r²SCAN+rVV10 gives monoclinic MnZrSe$_{4}$ [C2/m, #12] (600 K) a wavenumber below which modes carry 50% of the heat in a polycrystal with 100 nm grains of 46 cm-1 and a wavenumber below which modes carry 90% of the heat in a polycrystal with 100 nm grains of 120 cm-1.
r²SCAN+U predicts that cubic potassium lead hexanitronickelate(II) [Fm$\bar{3}$, #202] has an average on-site harmonic force constant for potassium of 15 N/m, an average on-site harmonic force constant for lead of 90 N/m, an average on-site harmonic force constant for nickel of 205 N/m, an average on-site harmonic force constant for nitrogen of 683 N/m and an average on-site harmonic force constant for oxygen of 358 N/m.
r²SCAN+rVV10 gives NiPS3 [C2/m] (at 300 K) a lattice component of thermal conductivity (κ$_{l}$) of 9.3 W/(m K), a lattice thermal conductivity without isotope scattering of 9.4 W/(m K), a κ$_{ph}$ with boundary scattering for 100 nm grains of 5.5 W/(m K), a lattice thermal diffusivity of 4.9 mm²/s, an isochoric heat capacity per unit volume of 1.90 MJ/(m³ K) and a heat-capacity-weighted anharmonic phonon linewidth as a percentage of frequency of 1.0.
r²SCAN gives SrCa2WO6 [R3] a stiffness coefficient c$_{15}$ of 14.2 GPa.
r²SCAN gives cubic LiEu$_{2}$(CN$_{2}$)I$_{3}$ [Fd$\bar{3}$m, #227] (remark: without LO-TO splitting) a top zone-centre optical mode of 2072 cm-1.
r²SCAN gives Ni2CuAl [P4/mmm] a (1/ρ)(dρ/dT) at 300 K of 0.37 % per K, a resistivity ρ at T = 77 K of 1.2 micro-ohm cm, a ρ$_{wire}$ (8 nm, 300 K, best of three axes) of 21 micro-ohm cm, a current-weighted average electron MFP ⟨ℓ⟩ at 300 K of 22 nm, a Drude lifetime τ$_{D}$ at T = 300 K of 34 fs and an electronic thermal conductivity κ$_{e}$ at 300 K estimated using the Wiedemann-Franz law of 84 W/(m K).
r²SCAN gives orthorhombic LiRaYS$_{3}$ [Cmcm, #63] a root mean square displacement (RMSD) of Li along the crystallographic a axis at 298 K of 0.109 Å, a r.m.s. amplitude of vibration of lithium parallel to the b axis at 298 K of 0.123 Å, a u$_{rms}$,∥c(Li, 298 K) of 0.110 Å, a root mean square displacement (RMSD) of Ra along the crystallographic a axis at 298 K of 0.090 Å, a r.m.s. amplitude of vibration of radium parallel to the b axis at 298 K of 0.098 Å and a u$_{rms}$,∥c(Ra, 298 K) of 0.131 Å.
r²SCAN predicts that orthorhombic LaMg$_{2}$TaN$_{4}$ [Pmn2$_{1}$, #31] has a Froehlich coupling parameter of the electron polaron of 1.21, an electron polaron stabilization energy of 80 meV, an electron polaron mass of 0.70 m0, a Fröhlich coupling constant α for holes of 2.49, a hole polaron binding energy of 166 meV and an effective mass of the hole polaron of 3.5 m0.
r²SCAN predicts that BaPdPtO6 [P312] has an average on-site harmonic force constant for barium of 69 N/m, an average on-site harmonic force constant for palladium of 570 N/m, an average on-site harmonic force constant for platinum of 711 N/m and an average on-site harmonic force constant for oxygen of 207 N/m.
r²SCAN+SOC predicts that electrons as charge carriers in cubic Ca$_{6}$GeO$_{8}$ [Fm$\bar{3}$m, #225] has a maximum S²σ/τ at 300 K of 2.7 ×10¹⁰ W/(m K² s), a maximum S²σ/τ at 600 K of 7.5 ×10¹⁰ W/(m K² s) and a maximum S²σ/τ at 900 K of 14 ×10¹⁰ W/(m K² s).
HSE06+SOC gives holes in NaMgSb [P4/nmm] a (PF/τ)_max (300 K, abs(S) ≥ 100 μV/K) of 12 ×10¹⁰ W/(m K² s).
r²SCAN+U predicts that triclinic LaCuFeO$_{4}$(O$_{2}$) [P1, #1] has a phonon free energy F$_{ph}$(50 K) of 62 meV per atom, a phonon free energy F$_{ph}$(100 K) of 60 meV per atom, a phonon free energy F$_{ph}$(200 K) of 48 meV per atom, a phonon free energy F$_{ph}$(298 K) of 28 meV per atom, a phonon free energy F$_{ph}$(600 K) of -69 meV per atom and a phonon free energy F$_{ph}$(1000 K) of -254 meV per atom.
HSE06+SOC gives electrons as charge carriers in orthorhombic BaGaF$_{5}$ [P2$_{1}$2$_{1}$2$_{1}$, #19] a Seebeck coefficient α for a doping density of 1e+18/cm³ at 300 K of -419 uV/K, a Seebeck coefficient α for a doping density of 1e+19/cm³ at 300 K of -226 uV/K and a Seebeck coefficient α for a doping density of 1e+20/cm³ at 300 K of -77 uV/K.
r²SCAN+SOC gives mobile holes (h⁺) in monoclinic Cu$_{2}$ZnSiTeS$_{3}$ [Cm, #8] (remark: The undoped crystal's own electrons and holes change the coefficient by 10 μV/K or more up to 10¹⁸ per cm³ at 900 K, and the second set's often at heavier doping and lower temperature too. Those values hang on the gap, and on giving electrons and holes the same relaxation time. r2SCAN usually makes a gap too narrow. HSE06 gives these bands a gap of 1.84 eV) a maximum S²σ/τ at 300 K of 20 ×10¹⁰ W/(m K² s), a maximum S²σ/τ at 600 K of 37 ×10¹⁰ W/(m K² s) and a maximum S²σ/τ at 900 K of 50 ×10¹⁰ W/(m K² s).
r²SCAN gives tetragonal ZnAu$_{2}$O$_{4}$ [I4$_{1}$/amd, #141] a Froehlich coupling parameter of the electron polaron of 0.976, an electron polaron stabilization energy of 49 meV, an electron polaron mass of 0.90 m0, a Fröhlich coupling constant α for holes of 1.37, a hole polaron binding energy of 71 meV and an effective mass of the hole polaron of 2.3 m0.
r²SCAN+SOC gives rhombohedral GaAlSbAs [R3m, #160] (remark: The undoped crystal's own electrons and holes change the coefficient by 10 μV/K or more up to 10¹⁹ per cm³ at 300 K, up to 10¹⁹ at 600 K and up to 10²⁰ at 900 K, and the second set's often at heavier doping and lower temperature too. Those values, of which some even have their sign reversed, hang on the gap, and on giving electrons and holes the same relaxation time. r2SCAN usually makes a gap too narrow. HSE06 gives these bands a gap of 0.04 eV) an intrinsic a-axis conductivity normalised by the relaxation time τ at 300 K of 0.90 ×10¹⁸ per Ω m s, an intrinsic a-axis conductivity normalised by the relaxation time τ at 600 K of 2.7 ×10¹⁸ per Ω m s, an intrinsic a-axis conductivity normalised by the relaxation time τ at 900 K of 5.0 ×10¹⁸ per Ω m s, an intrinsic electrical conductivity in the c direction divided by the relaxation time at 300 K of 0.65 ×10¹⁸ per Ω m s, an intrinsic electrical conductivity in the c direction divided by the relaxation time at 600 K of 1.5 ×10¹⁸ per Ω m s and an intrinsic electrical conductivity in the c direction divided by the relaxation time at 900 K of 2.3 ×10¹⁸ per Ω m s.